{"compound": "Al2Te2S3", "space_group": "C2/m", "method": "MACE-MPA-0+D3(BJ) (machine-learned potential)", "remark": "without LO-TO splitting", "highest phonon wavenumber at q = 0 (without LO–TO splitting) [cm⁻¹]": 434}
{"compound": "51R-silicon carbide", "system": "uniaxially strained by +3.6% along [0001]", "method": "DFT-r2SCAN", "strain energy [meV/atom]": 22.39, "uniaxial stress σ (positive in tension) [GPa]": 18.91}
{"compound": "HfPdFeGa", "space_group": "F-43m", "method": "SCAN", "remark": "not the ground state", "total magnetic moment per atom [μ_B/atom]": 0.30}
{"compound": "Au2Ag3Pd5Mg2", "space_group": "Cm, monoclinic", "system": "pressurized to 5 GPa", "method": "PET-OMat-S (machine-learned potential)", "atomic volume [Å^3/atom]": 15.9}